At the r2SCAN level, interstitial W in wurtzite GaN (P63mc) (net spin 0 μB at charge +6 and 1 μB at charge +5, in a metastable form at charge +5) (remark: the same atoms are lower as another defect; an unsure charge correction; one charge would lose its carrier to a band; other motions may carry the capture; such barriers missed their lab check, and real ones can be far lower) shows a non-radiative electron-capture barrier by Marcus theory, starting from charge state +6 of 1.16 eV.